α-Si3N4 (P31c), C substituting for N (site 2 of 4), 1 in 16 | DFT-PBE (remark: doubtful: it includes the strain energy of another functional's geometry) | substitution energy 3.11 eV
zircon-type yttrium orthovanadate, Hf substitutional on vanadium, 1-in-6 replacement | DFT-PBEsol | substitution energy 1.63 eV
NbMoN2 (Pmm2), Ta substituting for Nb, 1 in 8 | DFT-r2SCAN | substitution energy 0.02 eV
AlGa (R-3m, rhombohedral), Pb substitutional on Ga, 1-in-25 replacement | SevenNet-l3i5 (machine-learned potential) (remark: doubtful: it relaxed to a cell whose proportions differ from the given one's by over 8%) | substitution energy 0.68 eV